Computed values

AlN(0001) with 3/4 ML NH2 and 1/4 ML NH3 on the top-layer Al atoms, reaction Ru(PhEt)(Et-chd) → Ru(PhEt)* + Et-chd (Ru(PhEt)(Et-chd) = (1-ethyl-1,4-cyclohexadiene)(ethylbenzene)ruthenium), 1.00 nm² cell, gas at 10 Pa / transition-state theory on HSE06-D3(BJ)//r²SCAN+rVV10 (remark: r2SCAN+rVV10 missed its lab check on sticking probabilities; a lower path may exist; an upper limit; crowded by its periodic images; from a constrained structure, not a true saddle; the polar slab has an unscreened field; the product isn't quite the equation's; with estimated vibrations) / log10 of the net turnover frequency in s⁻¹ at 150 °C, neglecting competing reactions -18.8 / log10 of the net turnover frequency in s⁻¹ at 250 °C, neglecting competing reactions -16.0 / log10 of the net turnover frequency in s⁻¹ at 350 °C, neglecting competing reactions -14.0 / log10 of the net turnover frequency in s⁻¹ at 450 °C, neglecting competing reactions -12.6
β-Si3N4(0001) with 6.0 NH2 and 6.0 NH per nm², reaction N-H* + ZrCl4 → N-ZrCl3* + HCl (first ligand exchange), 1.50 nm² cell / HSE06-D3(BJ)//r²SCAN+rVV10 (remark: not checked against measurements) / reaction energy with both reactants and products at infinite separation -0.42 eV / reaction energy from separated reactants to separated products, best site found -1.06 eV / E_rxn with the gaseous product still adsorbed, relative to the separated reactants -0.87 eV / energy required to desorb the gaseous product 0.45 eV
gaseous RuCpMe(CO)2, name: dicarbonyl(cyclopentadienyl)(methyl)ruthenium / PBE0-D3(BJ)//ωB97X-D3(BJ) (remark: not checked against measurements) / ionization energy without geometry relaxation 8.16 eV / adiabatic ionization energy 7.76 eV / electron affinity (adiabatic) 0.18 eV / vertical detachment energy (VDE) of the anion 1.06 eV
methylated a-SiO2 (SiOCH model) with 2.8 Si-CH3 and 1.4 OH per nm², bis(diethylamino)silane adsorbed on a full inhibitor layer of (dimethylamino)trimethylsilane (bound by SiMe3(NMe2) + H* → SiC3H9* + C2H7N; 0.7 per nm²), 1.45 nm² cell, gas at 10 Pa / transition-state theory on rev-vdW-DF2//r²SCAN+rVV10 (remark: not checked against measurements; one patch of a glass that a learned potential made; the slab may have a lower form; with estimated vibrations) / log10 θeq of the intact molecule at 250 °C, neglecting reactions -8.8